First-principles data

crystal & symmetry & system & functional & remark & result \\
\hline
amorphous GaZnO_x (Ga/Zn = 1/2) & - & Zn atom (neighbours O at 1.90, 1.97, 2.01 and 2.07 Å; nearest metal Ga at 2.74 Å; 2.32 Å from the defect) at interstitial H (charge 0; as H on metal; nearest metals Zn at 1.8 Å, Zn at 2.3 Å, Zn at 2.4 Å, Ga at 2.7 Å and Ga at 2.8 Å) & HSE06 on r2SCAN geometries & a learned potential made the glass; the structure isn't a minimum in HSE06; this form is never the stable one in HSE06 & net s spin on the atom (in its PAW sphere) -0.003 electrons; net p spin on the atom (in its PAW sphere) -0.002 electrons; net d spin on the atom (in its PAW sphere) 0.006 electrons \\
reduced-density amorphous InGaZnO4 (ρ = 4.75 g cm⁻³) & - & O atom (neighbours Ga at 1.85 Å (which has 4 O), In at 2.09 Å (4 O), In at 2.39 Å (6 O); 3.19 Å from the defect) at an O vacancy (charge +1; the missing O was bonded to 3 In; nearest metals In at 2.0 Å, In at 2.3 Å, In at 2.4 Å, Ga at 3.3 Å and Ga at 3.7 Å) & LAK on r2SCAN geometries & a learned potential made the glass; this form is never the stable one in HSE06 & net s spin on the atom (in its PAW sphere) 0.006 electrons; net p spin on the atom (in its PAW sphere) 0.091 electrons \\
amorphous InZnO_x (In/Zn = 5/1) & - & O atom (bonded to 3 In and 1 Zn; 3.18 Å from the defect) at an O vacancy (charge 0; the missing O was bonded to 4 In; nearest metals In at 1.8 Å, In at 2.0 Å, In at 2.8 Å, In at 2.8 Å and In at 3.7 Å) & DFT-r2SCAN & not checked against measurements; a learned potential made the glass; the structure isn't a minimum in HSE06; it may ionize in a larger cell; includes a lasting rearrangement of the glass; with the core hole its sign may differ & initial-state O 1s binding-energy shift (relative to its element's mean in the defect-free film) 0.01 eV; initial-state O 1s binding-energy shift (relative to the same atom without the defect) -0.17 eV \\
CH3F adsorbed on Si-terminated Mo3Si(110) & - & - & optB88-vdW//rev-vdW-DF2 & the same calculation in rev-vdW-DF2 missed its lab check on binding energies & harmonic free energy of adsorption at 10 Pa (200 °C) 0.71 eV; harmonic free energy of adsorption at 10 Pa (300 °C) 0.91 eV; harmonic free energy of adsorption at 10 Pa (400 °C) 1.12 eV \\
1,3-cyclohexadiene adsorbed on W(110) & - & chd: 1,3-cyclohexadiene & rev-vdW-DF2 & - & shortest bond from adsorbate C to surface W 2.14 Å; shortest bond from adsorbate H to surface W 1.95 Å; longest C-C bond length within the adsorbate 1.54 Å; C-H bond length within the adsorbate 1.17 Å \\
an isolated pair of neutral Be and Cu atoms & - & lowest electronic state found, spin-unrestricted & scalar-relativistic r2SCAN & - & net number of unpaired spins (0.8 Å apart) 1; net number of unpaired spins (0.9 Å apart) 1; net number of unpaired spins (1 Å apart) 1; net number of unpaired spins (1.1 Å apart) 1; net number of unpaired spins (1.2 Å apart) 1; net number of unpaired spins (1.3 Å apart) 1 \\
amorphous In-Ga-Zn-O (In:Ga:Zn = 4:2:3) & - & O atom (of a hydroxyl; neighbours Zn at 2.02 Å (which has 4 O), In at 2.29 Å (6 O), Zn at 2.32 Å (5 O); H at 0.970 Å; 0.97 Å from the defect) at interstitial H (charge +1; as a hydroxyl; nearest metals Zn at 2.3 Å, Zn at 2.6 Å, Zn at 2.7 Å, In at 2.8 Å and In at 2.8 Å) & LAK with a full core hole on r2SCAN geometries & such values missed their lab check; a learned potential made the glass & shift of the onset of the O K-edge absorption (relative to the same atom without the defect) 1.79 eV; shift of the centroid of the O K-edge absorption (relative to the same atom without the defect) 0.66 eV \\
single gas-phase pair of neutral Ti and Fe atoms & - & lowest-energy electronic solution found & scalar-relativistic r2SCAN & - & highest occupied orbital energy (0.5 Å apart) -3.99 eV; highest occupied orbital energy (0.6 Å apart) -3.54 eV; highest occupied orbital energy (0.7 Å apart) -4.17 eV; highest occupied orbital energy (0.8 Å apart) -4.07 eV; highest occupied orbital energy (0.9 Å apart) -3.95 eV; highest occupied orbital energy (1 Å apart) -3.87 eV \\
tetragonal N5 Ta4 & I4/m & Ag impurity, rich limits from the elemental reference phases or the onset of spontaneous vacancy formation, neglecting secondary compound phases & optB86b-vdW on r2SCAN geometries & not checked against measurements; this route is in doubt & equilibrium activation energy of diffusion as an interstitial, from its most stable site (Ta-rich) 5.84 eV; equilibrium activation energy of diffusion as an interstitial, from its most stable site (N-rich) 5.71 eV \\
gas-phase reaction Rh(hfac)(CO)2 → Rh(CO)2 + hfac & - & hfac: hexafluoroacetylacetonato & PBE0-D3(BJ) & not checked against measurements & bond dissociation enthalpy at 298 K 422.3 kJ/mol; reaction entropy at 298 K and 1 bar 231 J/(mol K) \\
wurtzite GaN with La on 16.7% of the cation sites & - & stress-free, one quasi-random Ga40La8N48 cell & DFT (LDA) & not checked against measurements & lattice constant a 3.285 Å; lattice constant c 5.282 Å \\
clean p(2×2)-reconstructed Si(100) surface with asymmetric dimers & - & band of the antisymmetric C-H stretch of CH3 bonded to N (the higher in wavenumber of 2 such; 2 modes per cell) at the reacting site after the step SiMe3(NMe2) → SiMe3* + NMe2*, lateral cell size 1.2 nm² & r2SCAN+rVV10 & not checked against measurements; this method's intensities are noisy on Si and Ge, and weak ones by twofold or more; the product may have lower forms & infrared intensity (per cell, field normal to the surface) 13 km/mol \\
gaseous RuO2F & - & name: fluorodioxoruthenium & ωB97M-V//ωB97X-D3(BJ) & not checked against measurements; the double hybrid and the other functionals disagree; a ground state's spin is unsure & adiabatic ionization energy 10.98 eV \\
substitutional Ir at the Ti site 4.7 Å below the Si-terminated C54-TiSi2(111) surface & - & c > b > a cell setting & RPBE on rescaled rev-vdW-DF2 geometries & the same calculation in rev-vdW-DF2 missed its lab check on pure metals; the clean surface is partly reconstructed & substitution energy (Ir taken from solid Ir, Ti returned to solid Ti) 0.90 eV \\
amorphous In-Ga-Zn oxide (In:Ga:Zn = 2:3:1) & - & O atom (bonded to 2 Ga and 1 Zn; 2.81 Å from the defect) at interstitial H (charge +1; as a hydroxyl; nearest metals Ga at 2.4 Å, In at 2.4 Å, Zn at 2.5 Å, Ga at 2.6 Å and Ga at 2.9 Å) & DFT-r2SCAN & such values missed their lab check; a learned potential made the glass & quadrupole coupling C_Q of ¹⁷O 4.32 MHz; field-gradient asymmetry η 0.70 \\
amorphous InZnO_x (In/Zn = 1/3) & - & In atom (neighbours O at 2.10, 2.10, 2.12, 2.21 and 2.27 Å; nearest metal Zn at 3.26 Å; 2.6 Å from the defect) at an O vacancy (charge +1; the missing O was bonded to 2 In and 2 Zn; nearest metals In at 1.8 Å, Zn at 2.3 Å, In at 2.6 Å, Zn at 3.2 Å and Zn at 3.3 Å) & LAK on r2SCAN geometries & a learned potential made the glass; it may ionize in a larger cell; this form is never the stable one in HSE06 & net s spin on the atom (in its PAW sphere) 0.001 electrons; net p spin on the atom (in its PAW sphere) 0.001 electrons; net d spin on the atom (in its PAW sphere) 0.004 electrons \\
YAG (yttrium aluminium garnet) & - & Zn_Al, Wyckoff 24d, CN = 4 (O), d_avg = 1.77 Å & DD-RSH-CAM & this method missed its lab check & highest stable charge 3 e; lowest stable charge -1 e \\
zinc-blende InAs & F-43m & Be on In's site, charge -1, no free-carrier scattering, 1e20 defects/cm³ & HSE06 (partly with r2SCAN force constants) + T-matrix and Boltzmann transport & the same calculation in r2SCAN missed its lab check on dopants that give free carriers; the defect's scattering is probably a little low & lattice thermal conductivity at 200 K 27.2 W/(m K); lattice thermal conductivity at 400 K 14.4 W/(m K); lattice thermal conductivity at 600 K 9.49 W/(m K) \\
amorphous Si3N4 with 4.3 NH2 and 4.3 NH per nm² & - & reaction [C2H4S2]H* + MoCl5 → [C2H4S2]MoCl4* + HCl at a full inhibitor layer of 1,2-ethanedithiol (bound by ethanedithiol + NH2* → C2H5S2* + NH3; 3.4 per nm²), 1.16 nm² cell, gas at 10 Pa & transition-state theory on rev-vdW-DF2//r2SCAN+rVV10 & not checked against measurements; its edge-sharing tetrahedra may be unusually reactive; one patch of a glass that a learned potential made; the reference layer relaxed to a lower form; the slab has a lower form; with estimated vibrations & Arrhenius activation energy of the reaction from the adsorbed state (400 °C) 0.73 eV; log10 of the rate constant of the reaction from the adsorbed state in s⁻¹ (400 °C) 7.7; log10 of the reverse rate constant in s⁻¹ (400 °C) 8.6; log10 of the reaction probability per collision (400 °C) -2.9 \\
monoclinic hafnium(IV) oxide & P21/c & Si_Hf–Sr_Hf, charge -2, C1 symmetry, local vibrational mode: the highest of 3, mainly a stretch of O-Si & DFT-r2SCAN & its lab check passed, but had no case like this & isotope shift of the harmonic wavenumber (³⁰Si in place of ²⁸Si at the defect's Si) -5.8 cm-1; isotope shift of the harmonic wavenumber (¹⁸O in place of ¹⁶O at an O 1.62 Å from the defect's Si) -41.6 cm-1 \\
surface-fluorinated wurtzite ZnO(10-10), θ(F) = 11.9 nm⁻² & - & ligand transfer F* + Ga(CH3)3 → CH3* + GaF(CH3)2, which hands CH3 to a top Zn atom (originally bonded to 4 F and 1 O), lateral cell area of 1.34 nm² & RPBE//r2SCAN+rVV10 & r2SCAN+rVV10 missed its lab check on barriers; a higher saddle may lie on the way; a lower path may exist; the barrier may be largely the molecule's release from another site; the surface is metastable, as it has a lower form & activation barrier (from the adsorbed state) 0.23 eV; transition-state energy (relative to the separated reactants) 0.63 eV; reverse barrier (from the adsorbed products) 0.45 eV; overall barrier (largest rise from any state to a later one, desorption included) 0.63 eV \\
wurtzite beryllium monoxide & - & V_O–V_O, charge state 0 & DFT-r2SCAN & leaves out electrons in basins with no nucleus & Bader charge of Be (one atom 0.9 Å from the defect's centre) 1.26 e; Bader charge of Be (one atom 1.7 Å from the defect's centre) 1.59 e; Bader charge of Be (mean over 2 atoms 2.1 Å from the defect's centre) 1.62 e; Bader charge of O (mean over 2 atoms 2.3 Å from the defect's centre) -1.75 e; Bader charge of Be (mean over 2 atoms 2.6 Å from the defect's centre) 1.63 e; Bader charge of Be (one atom 2.8 Å from the defect's centre) 1.63 e \\
vapor-phase ligand metathesis of WF6 with SiH2I2 giving WF5I and SiH2FI & - & - & r2SCAN-D4//ωB97X-D3(BJ) & not checked against measurements & activation enthalpy at 298 K (from separated reactants, singlet path) 119.4 kJ/mol \\
gas-phase reaction MoH2Cp2 + SiF(OSiH3)3 → MoHCp2F + SiH(OSiH3)3 & - & second reactant: a molecular model of a fluoride; surface modeled: silica & ωB97M-V//ωB97X-D3(BJ) & not checked against measurements & reaction enthalpy at 298 K 141.7 kJ/mol; Gibbs energy of reaction at 100 °C and 1 bar 140.4 kJ/mol; Gibbs energy of reaction at 200 °C and 1 bar 139.9 kJ/mol; Gibbs energy of reaction at 300 °C and 1 bar 139.4 kJ/mol; Gibbs energy of reaction at 400 °C and 1 bar 138.9 kJ/mol \\